Computed values

A Ga atom (bonded to 4 O; 3.19 Å from the defect) at an O vacancy (charge 0; the missing O was bonded to 2 In and 1 Zn; nearest metals Zn at 1.7 Å, In at 1.8 Å, In at 2.3 Å, Ga at 3.2 Å and Ga at 3.2 Å) in amorphous InGaZnO4 (cooled at 270 K/ps) was studied in r2SCAN (remark: not checked against measurements; a learned potential made the glass; with the core hole its sign may differ), where its initial-state Ga 1s core-level binding energy shift relative to the Ga average in the defect-free film equals -0.07 eV and its change in the atom's initial-state Ga 1s binding energy on introducing the defect equals -0.07 eV.